Relaxed structures from a DFT study of SiHCl3 adsorbed on Si-terminated C54-TiSi2(111) precovered with 8.8 Br per nm²

They can include metastable forms and reference structures, such as a clean host or a free molecule. Learned potentials proposed many of the starting structures, and made any amorphous part.

A slab (Br12Cl3HSi49Ti24), relaxed in rev-vdW-DF2 with the first 30 atoms held:
89
Lattice="11.8869 0 0 -3.2621 11.4608 0 0 0 27.5" pbc="T T F"
Si 0.07 2.651 6
Si 6.014 2.651 6
Si 2.945 6.471 6
Si 8.889 6.471 6
Si -0.123 10.292 6
Si 5.82 10.292 6
Si 3.042 1.896 6.934
Si 8.986 1.896 6.934
Si -0.026 5.716 6.934
Si 5.917 5.716 6.934
Si 2.849 9.536 6.934
Si 8.792 9.536 6.934
Ti 5.072 0.384 7.256
Ti 11.016 0.384 7.256
Ti 2.004 4.204 7.256
Ti 7.947 4.204 7.256
Ti -1.065 8.024 7.256
Ti 4.879 8.024 7.256
Ti -0.968 3.448 8.19
Ti 4.975 3.448 8.19
Ti 1.907 7.269 8.19
Ti 7.85 7.269 8.19
Ti -1.162 11.089 8.19
Ti 4.782 11.089 8.19
Si 1.062 1.936 8.512
Si 7.005 1.936 8.512
Si 3.937 5.757 8.512
Si 9.88 5.757 8.512
Si 0.868 9.577 8.512
Si 6.812 9.577 8.512
Si 9.912 1.242 9.425
Si 0.922 5.043 9.416
Si 6.857 5.022 9.419
Si -2.13 8.787 9.436
Si 3.808 8.859 9.428
Si 3.963 1.228 9.469
Si 2.922 3.489 9.663
Si 8.851 3.498 9.726
Si -0.181 7.272 9.726
Si 5.787 7.274 9.712
Si 8.616 11.103 9.651
Si 2.698 11.153 9.69
Si -0.017 2.659 10.513
Si 2.9 6.575 10.501
Si 5.95 2.722 10.625
Si -0.138 10.352 10.708
Si 5.814 10.389 10.715
Si 8.8 6.401 10.764
Ti 7.735 8.734 10.971
Ti 7.956 1.188 11.07
Ti 4.862 5.045 11.068
Ti 1.811 8.813 11.136
Ti -0.956 4.942 11.167
Ti 2.019 1.175 11.289
Ti 1.886 4.236 11.818
Si -2.265 10.26 11.82
Ti 10.943 0.378 11.938
Ti 4.999 0.492 11.949
Si 3.736 10.27 11.876
Si 3.921 2.843 12.032
Ti 7.814 4.138 11.981
Ti -1.284 7.846 12.023
Ti 4.738 7.964 11.954
Si 1.019 6.571 12.061
Si 9.883 2.671 12.24
Si 6.775 6.435 12.192
Si 0.325 2.49 12.963
Si 3.225 6.172 13.052
Si 5.827 3.244 13.266
Si 7.028 9.144 13.318
Si 1.168 9.419 13.466
Si 8.509 7.247 13.554
Br 7.115 0.396 13.683
Br 3.161 0.688 13.772
Br -0.67 5.84 13.772
Br 8.849 3.498 14.353
Br -1.08 9.156 14.355
Br 5.18 8.452 14.534
Br 7.39 11.2 14.481
Br 0.604 2.762 15.248
Br 2.993 5.809 15.299
Br 5.479 3.19 15.517
Br 2.027 9.454 15.56
Br 8.438 6.922 15.839
H 10.169 1.822 16.911
Cl 7.753 0.286 17.328
Si 9.144 1.657 17.959
Cl 8.228 3.448 18.312
Cl 10.02 0.976 19.674

A slab (Br12Cl3HSi49Ti24), relaxed in rev-vdW-DF2 with the first 30 atoms held:
89
Lattice="11.8869 0 0 -3.2621 11.4608 0 0 0 27.5" pbc="T T F"
Si 0.07 2.651 6
Si 6.014 2.651 6
Si 2.945 6.471 6
Si 8.889 6.471 6
Si -0.123 10.292 6
Si 5.82 10.292 6
Si 3.042 1.896 6.934
Si 8.986 1.896 6.934
Si -0.026 5.716 6.934
Si 5.917 5.716 6.934
Si 2.849 9.536 6.934
Si 8.792 9.536 6.934
Ti 5.072 0.384 7.256
Ti 11.016 0.384 7.256
Ti 2.004 4.204 7.256
Ti 7.947 4.204 7.256
Ti -1.065 8.024 7.256
Ti 4.879 8.024 7.256
Ti -0.968 3.448 8.19
Ti 4.975 3.448 8.19
Ti 1.907 7.269 8.19
Ti 7.85 7.269 8.19
Ti -1.162 11.089 8.19
Ti 4.782 11.089 8.19
Si 1.062 1.936 8.512
Si 7.005 1.936 8.512
Si 3.937 5.757 8.512
Si 9.88 5.757 8.512
Si 0.868 9.577 8.512
Si 6.812 9.577 8.512
Si 3.977 1.236 9.438
Si 9.93 1.216 9.425
Si 0.933 5.037 9.403
Si 6.849 5.012 9.421
Si -2.139 8.805 9.424
Si 3.816 8.895 9.425
Si 2.907 3.489 9.724
Si 8.849 3.472 9.708
Si -0.213 7.287 9.666
Si 5.797 7.279 9.713
Si 8.646 11.094 9.66
Si 2.711 11.163 9.713
Si 2.99 6.672 10.457
Si -0.012 2.692 10.564
Si 5.947 2.695 10.648
Si 8.783 6.413 10.741
Si 5.817 10.371 10.701
Si -0.106 10.395 10.79
Ti -1.01 4.963 11.026
Ti 7.75 8.73 10.974
Ti 1.967 1.171 11.065
Ti 7.974 1.167 11.06
Ti 4.85 5.004 11.062
Ti 1.818 8.848 11.158
Ti 10.963 0.334 11.928
Si 1.017 6.578 11.866
Si 3.769 10.248 11.928
Si -2.217 10.281 11.882
Ti 5.063 0.509 11.986
Ti 1.767 4.145 12.016
Ti 7.873 4.123 11.969
Ti -1.275 7.842 11.981
Ti 4.758 7.938 11.984
Si 3.894 2.749 12.088
Si 9.988 2.656 12.217
Si 6.758 6.39 12.165
Si 3.188 6.165 12.909
Si 0.46 2.211 13.107
Si 5.828 3.338 13.237
Si 7.001 9.014 13.326
Si 8.536 7.146 13.509
Br 7.317 0.422 13.643
Br -0.583 5.748 13.595
Si 1.12 9.395 13.571
Br 8.967 3.465 14.32
Br -1.255 9.214 14.294
Br 4.107 0.182 14.445
Br 7.292 11.051 14.46
Br 2.564 4.687 14.649
Br 5.183 8.287 14.597
Br 0.698 1.987 15.408
Br 5.67 3.413 15.526
Br 1.86 8.414 15.504
Br 8.533 6.79 15.797
H -0.111 5.378 16.328
Si -0.227 5.158 17.779
Cl 10.131 3.854 18.158
Cl 1.533 4.384 18.483
Cl -0.593 6.943 18.709

A slab (Br12Cl3HSi49Ti24), relaxed in rev-vdW-DF2 with the first 30 atoms held:
89
Lattice="11.8869 0 0 -3.2621 11.4608 0 0 0 27.5" pbc="T T F"
Si 0.07 2.651 6
Si 6.014 2.651 6
Si 2.945 6.471 6
Si 8.889 6.471 6
Si -0.123 10.292 6
Si 5.82 10.292 6
Si 3.042 1.896 6.934
Si 8.986 1.896 6.934
Si -0.026 5.716 6.934
Si 5.917 5.716 6.934
Si 2.849 9.536 6.934
Si 8.792 9.536 6.934
Ti 5.072 0.384 7.256
Ti 11.016 0.384 7.256
Ti 2.004 4.204 7.256
Ti 7.947 4.204 7.256
Ti -1.065 8.024 7.256
Ti 4.879 8.024 7.256
Ti -0.968 3.448 8.19
Ti 4.975 3.448 8.19
Ti 1.907 7.269 8.19
Ti 7.85 7.269 8.19
Ti -1.162 11.089 8.19
Ti 4.782 11.089 8.19
Si 1.062 1.936 8.512
Si 7.005 1.936 8.512
Si 3.937 5.757 8.512
Si 9.88 5.757 8.512
Si 0.868 9.577 8.512
Si 6.812 9.577 8.512
Si 3.976 1.236 9.438
Si 9.93 1.216 9.425
Si 0.933 5.037 9.403
Si 6.849 5.012 9.421
Si -2.139 8.805 9.424
Si 3.816 8.896 9.426
Si 2.907 3.489 9.724
Si 8.849 3.472 9.708
Si -0.213 7.287 9.666
Si 5.797 7.279 9.713
Si 8.646 11.094 9.66
Si 2.711 11.163 9.713
Si 2.99 6.672 10.457
Si -0.012 2.692 10.564
Si 5.946 2.695 10.648
Si 8.783 6.413 10.741
Si 5.817 10.371 10.701
Si -0.106 10.395 10.79
Ti -1.01 4.963 11.025
Ti 7.75 8.73 10.973
Ti 1.967 1.171 11.065
Ti 7.974 1.167 11.061
Ti 4.85 5.004 11.062
Ti 1.818 8.849 11.159
Ti 10.963 0.334 11.928
Si 1.017 6.579 11.865
Si 3.769 10.248 11.928
Si -2.217 10.281 11.881
Ti 5.062 0.509 11.986
Ti 1.766 4.146 12.016
Ti 7.873 4.123 11.969
Ti -1.275 7.841 11.981
Ti 4.758 7.939 11.983
Si 3.893 2.75 12.087
Si 9.987 2.656 12.216
Si 6.757 6.39 12.164
Si 3.189 6.166 12.909
Si 0.458 2.212 13.108
Si 5.827 3.338 13.237
Si 7.003 9.013 13.326
Si 8.536 7.143 13.508
Br 7.316 0.421 13.645
Br -0.582 5.744 13.592
Si 1.119 9.396 13.572
Br 8.966 3.466 14.32
Br -1.252 9.208 14.297
Br 4.103 0.184 14.444
Br 7.295 11.05 14.461
Br 2.563 4.69 14.649
Br 5.185 8.287 14.596
Br 0.687 2 15.411
Br 5.669 3.413 15.526
Br 1.866 8.419 15.505
Br 8.529 6.789 15.796
H -0.12 5.489 16.332
Si -0.223 5.252 17.782
Cl 10.171 3.906 18.158
Cl 1.56 4.513 18.466
Cl -0.628 7.018 18.731

A slab (Br12Cl3HSi49Ti24), relaxed in rev-vdW-DF2 with the first 30 atoms held:
89
Lattice="11.8869 0 0 -3.2621 11.4608 0 0 0 27.5" pbc="T T F"
Si 0.07 2.651 6
Si 6.014 2.651 6
Si 2.945 6.471 6
Si 8.889 6.471 6
Si -0.123 10.292 6
Si 5.82 10.292 6
Si 3.042 1.896 6.934
Si 8.986 1.896 6.934
Si -0.026 5.716 6.934
Si 5.917 5.716 6.934
Si 2.849 9.536 6.934
Si 8.792 9.536 6.934
Ti 5.072 0.384 7.256
Ti 11.016 0.384 7.256
Ti 2.004 4.204 7.256
Ti 7.947 4.204 7.256
Ti -1.065 8.024 7.256
Ti 4.879 8.024 7.256
Ti -0.968 3.448 8.19
Ti 4.975 3.448 8.19
Ti 1.907 7.269 8.19
Ti 7.85 7.269 8.19
Ti -1.162 11.089 8.19
Ti 4.782 11.089 8.19
Si 1.062 1.936 8.512
Si 7.005 1.936 8.512
Si 3.937 5.757 8.512
Si 9.88 5.757 8.512
Si 0.868 9.577 8.512
Si 6.812 9.577 8.512
Si 3.976 1.236 9.438
Si 9.93 1.217 9.425
Si 0.933 5.037 9.403
Si 6.849 5.012 9.421
Si -2.139 8.805 9.423
Si 3.816 8.896 9.426
Si 2.907 3.489 9.724
Si 8.849 3.472 9.708
Si -0.213 7.287 9.666
Si 5.797 7.279 9.713
Si 8.646 11.094 9.66
Si 2.711 11.163 9.713
Si 2.99 6.672 10.457
Si -0.012 2.692 10.564
Si 5.946 2.695 10.648
Si 8.783 6.413 10.741
Si 5.817 10.371 10.701
Si -0.106 10.395 10.79
Ti -1.01 4.963 11.026
Ti 7.75 8.73 10.973
Ti 1.967 1.171 11.065
Ti 7.974 1.167 11.061
Ti 4.85 5.004 11.062
Ti 1.819 8.848 11.159
Ti 10.963 0.334 11.928
Si 1.016 6.578 11.865
Si 3.769 10.248 11.928
Si -2.217 10.281 11.881
Ti 5.063 0.51 11.986
Ti 1.767 4.146 12.016
Ti 7.873 4.123 11.969
Ti -1.275 7.842 11.981
Ti 4.758 7.939 11.983
Si 3.893 2.749 12.087
Si 9.987 2.656 12.217
Si 6.757 6.39 12.164
Si 3.188 6.167 12.909
Si 0.458 2.212 13.107
Si 5.827 3.337 13.237
Si 7.002 9.013 13.325
Si 8.536 7.145 13.508
Br 7.316 0.421 13.644
Br -0.583 5.747 13.594
Si 1.119 9.396 13.572
Br 8.966 3.466 14.32
Br -1.254 9.211 14.296
Br 4.105 0.184 14.444
Br 7.293 11.051 14.46
Br 5.184 8.287 14.596
Br 2.563 4.691 14.65
Br 0.692 1.994 15.409
Br 5.668 3.412 15.526
Br 1.863 8.419 15.505
Br 8.53 6.79 15.796
H -0.128 5.429 16.338
Si -0.247 5.193 17.786
Cl 10.115 3.88 18.151
Cl 1.513 4.417 18.485
Cl -0.622 6.967 18.733

A slab (Br12Cl3HSi49Ti24), relaxed in rev-vdW-DF2 with the first 30 atoms held:
89
Lattice="11.8869 0 0 -3.2621 11.4608 0 0 0 27.5" pbc="T T F"
Si 0.07 2.651 6
Si 6.014 2.651 6
Si 2.945 6.471 6
Si 8.889 6.471 6
Si -0.123 10.292 6
Si 5.82 10.292 6
Si 3.042 1.896 6.934
Si 8.986 1.896 6.934
Si -0.026 5.716 6.934
Si 5.917 5.716 6.934
Si 2.849 9.536 6.934
Si 8.792 9.536 6.934
Ti 5.072 0.384 7.256
Ti 11.016 0.384 7.256
Ti 2.004 4.204 7.256
Ti 7.947 4.204 7.256
Ti -1.065 8.024 7.256
Ti 4.879 8.024 7.256
Ti -0.968 3.448 8.19
Ti 4.975 3.448 8.19
Ti 1.907 7.269 8.19
Ti 7.85 7.269 8.19
Ti -1.162 11.089 8.19
Ti 4.782 11.089 8.19
Si 1.062 1.936 8.512
Si 7.005 1.936 8.512
Si 3.937 5.757 8.512
Si 9.88 5.757 8.512
Si 0.868 9.577 8.512
Si 6.812 9.577 8.512
Si 3.976 1.237 9.438
Si 9.93 1.218 9.424
Si 0.931 5.037 9.404
Si 6.849 5.012 9.421
Si -2.138 8.803 9.422
Si 3.815 8.892 9.425
Si 2.907 3.49 9.722
Si 8.851 3.474 9.709
Si -0.21 7.287 9.673
Si 5.796 7.278 9.712
Si 8.645 11.094 9.659
Si 2.709 11.162 9.71
Si 2.984 6.665 10.461
Si -0.011 2.693 10.564
Si 5.946 2.696 10.644
Si 8.786 6.413 10.743
Si 5.819 10.37 10.7
Si -0.106 10.397 10.789
Ti -1.005 4.964 11.038
Ti 7.75 8.73 10.968
Ti 1.965 1.171 11.065
Ti 7.973 1.167 11.056
Ti 4.852 5.004 11.064
Ti 1.815 8.845 11.155
Ti 10.962 0.332 11.928
Si 1.016 6.577 11.883
Si 3.766 10.245 11.917
Si -2.217 10.279 11.879
Ti 5.064 0.512 11.983
Ti 1.771 4.146 12.017
Ti 7.868 4.125 11.968
Ti -1.275 7.838 11.989
Ti 4.758 7.938 11.981
Si 3.891 2.748 12.082
Si 9.984 2.655 12.213
Si 6.76 6.394 12.163
Si 3.193 6.165 12.914
Si 0.453 2.217 13.107
Si 5.828 3.316 13.233
Si 7.009 9.012 13.322
Si 8.535 7.141 13.518
Br 7.324 0.422 13.632
Br -0.569 5.76 13.63
Si 1.116 9.403 13.563
Br 8.96 3.475 14.308
Br -1.258 9.221 14.295
Br 4.095 0.195 14.437
Br 7.298 11.047 14.457
Br 5.181 8.298 14.586
Br 2.572 4.69 14.656
Br 0.666 2.009 15.411
Br 5.673 3.359 15.531
Br 1.873 8.441 15.498
Br 8.525 6.789 15.805
H 3.26 11.366 16.478
Cl 8.846 1.356 17.418
Si 7.331 0.012 17.706
Cl 4.883 9.641 18.136
Cl 6.145 0.624 19.25

A slab (Br12Cl3HSi49Ti24), relaxed in rev-vdW-DF2 with the first 30 atoms held:
89
Lattice="11.8869 0 0 -3.2621 11.4608 0 0 0 27.5" pbc="T T F"
Si 0.07 2.651 6
Si 6.014 2.651 6
Si 2.945 6.471 6
Si 8.889 6.471 6
Si -0.123 10.292 6
Si 5.82 10.292 6
Si 3.042 1.896 6.934
Si 8.986 1.896 6.934
Si -0.026 5.716 6.934
Si 5.917 5.716 6.934
Si 2.848 9.536 6.934
Si 8.792 9.536 6.934
Ti 5.072 0.384 7.256
Ti 11.016 0.384 7.256
Ti 2.004 4.204 7.256
Ti 7.947 4.204 7.256
Ti -1.065 8.024 7.256
Ti 4.878 8.024 7.256
Ti -0.968 3.448 8.19
Ti 4.975 3.448 8.19
Ti 1.907 7.269 8.19
Ti 7.85 7.269 8.19
Ti -1.162 11.089 8.19
Ti 4.782 11.089 8.19
Si 1.062 1.936 8.512
Si 7.005 1.936 8.512
Si 3.937 5.757 8.512
Si 9.88 5.757 8.512
Si 0.868 9.577 8.512
Si 6.812 9.577 8.512
Si 3.976 1.236 9.438
Si 9.929 1.217 9.424
Si 0.932 5.038 9.404
Si 6.849 5.012 9.421
Si -2.138 8.803 9.422
Si 3.816 8.894 9.427
Si 2.907 3.49 9.724
Si 8.85 3.473 9.705
Si -0.21 7.287 9.672
Si 5.796 7.277 9.713
Si 8.644 11.094 9.658
Si 2.711 11.162 9.713
Si 2.986 6.668 10.46
Si -0.009 2.694 10.563
Si 5.945 2.694 10.644
Si 8.785 6.414 10.744
Si 5.816 10.37 10.701
Si -0.105 10.397 10.789
Ti -1.006 4.964 11.035
Ti 7.748 8.73 10.965
Ti 1.965 1.17 11.065
Ti 7.973 1.167 11.059
Ti 4.851 5.004 11.063
Ti 1.818 8.847 11.158
Ti 10.962 0.331 11.927
Si 1.017 6.579 11.882
Si 3.768 10.248 11.93
Si -2.217 10.277 11.876
Ti 5.064 0.512 11.986
Ti 1.768 4.145 12.018
Ti 7.869 4.123 11.96
Ti -1.276 7.837 11.988
Ti 4.76 7.939 11.984
Si 3.89 2.749 12.083
Si 9.985 2.653 12.202
Si 6.76 6.392 12.166
Si 3.193 6.162 12.912
Si 0.452 2.215 13.106
Si 5.825 3.335 13.229
Si 7.012 9.001 13.326
Si 8.538 7.138 13.524
Br 7.318 0.42 13.646
Br -0.571 5.754 13.624
Si 1.119 9.408 13.567
Br 8.951 3.478 14.297
Br -1.257 9.222 14.292
Br 4.102 0.195 14.442
Br 7.301 11.044 14.451
Br 5.184 8.294 14.595
Br 2.561 4.69 14.655
Br 0.683 1.992 15.414
Br 5.673 3.413 15.517
Br 1.872 8.441 15.498
Br 8.538 6.769 15.81
H 10.127 3.473 17.086
Cl 8.533 1.055 17.307
Si 9.351 2.755 18.113
Cl 7.849 3.955 18.805
Cl 10.586 2.228 19.653

A slab (Br12Cl3HSi49Ti24), relaxed in rev-vdW-DF2 with the first 30 atoms held:
89
Lattice="11.8869 0 0 -3.2621 11.4608 0 0 0 27.5" pbc="T T F"
Si 0.07 2.651 6
Si 6.014 2.651 6
Si 2.945 6.471 6
Si 8.889 6.471 6
Si -0.123 10.292 6
Si 5.82 10.292 6
Si 3.042 1.896 6.934
Si 8.986 1.896 6.934
Si -0.026 5.716 6.934
Si 5.917 5.716 6.934
Si 2.849 9.536 6.934
Si 8.792 9.536 6.934
Ti 5.072 0.384 7.256
Ti 11.016 0.384 7.256
Ti 2.004 4.204 7.256
Ti 7.947 4.204 7.256
Ti -1.065 8.024 7.256
Ti 4.879 8.024 7.256
Ti -0.968 3.448 8.19
Ti 4.975 3.448 8.19
Ti 1.907 7.269 8.19
Ti 7.85 7.269 8.19
Ti -1.162 11.089 8.19
Ti 4.782 11.089 8.19
Si 1.062 1.936 8.512
Si 7.005 1.936 8.512
Si 3.937 5.757 8.512
Si 9.88 5.757 8.512
Si 0.868 9.577 8.512
Si 6.812 9.577 8.512
Si 3.978 1.184 9.412
Si 9.93 1.19 9.424
Si 0.927 5.022 9.438
Si 6.871 5.052 9.419
Si -2.184 8.888 9.434
Si 3.805 8.855 9.428
Si 8.817 3.472 9.627
Si 2.903 3.447 9.744
Si -0.205 7.315 9.706
Si 5.786 7.29 9.705
Si 2.715 11.104 9.698
Si 8.684 11.151 9.704
Si 5.712 10.307 10.539
Si 5.989 2.626 10.576
Si 8.779 6.58 10.598
Si -0.233 10.297 10.587
Si 0.08 2.696 10.696
Si 2.936 6.58 10.694
Ti 1.826 8.846 11.015
Ti 2.089 1.158 11.146
Ti 4.914 4.943 11.078
Ti -1.071 5.056 11.067
Ti 8.001 1.124 11.181
Ti 7.727 8.864 11.2
Si 9.903 2.762 11.819
Ti 7.816 4.203 11.824
Ti 4.926 0.213 11.94
Ti 10.845 0.423 11.878
Ti 4.806 8.037 11.944
Ti 1.815 4.18 11.987
Ti -1.187 8.061 12.017
Si 4.133 2.596 12.101
Si 0.902 6.54 12.08
Si 6.79 6.496 12.088
Si -2.28 10.444 12.072
Si 3.766 10.314 12.265
Si 3.474 5.78 12.998
Si 9.289 5.828 13.047
Si 6.07 10.2 13.07
Si -0.234 10.519 13.176
Si 5.57 4.012 13.366
Br 7.507 2.325 13.61
Br 2.217 2.312 13.757
Br 8.839 8.028 14.005
Br 0.46 7.593 14.227
Br 10.921 1.753 14.318
Si 0.135 4.041 14.26
Br 2.624 11.016 14.386
Br 4.068 7.508 14.463
Br 9.925 5.032 15.3
Br 6.227 10.088 15.389
Br -0.832 10.737 15.423
Br 5.459 4.342 15.587
Br 1.14 4.177 16.32
Cl 7.938 1.659 17.322
Cl 4.641 1.377 17.799
Cl 3.323 10.135 18.01
Si 6.476 0.684 18.372
H 6.67 0.931 19.813
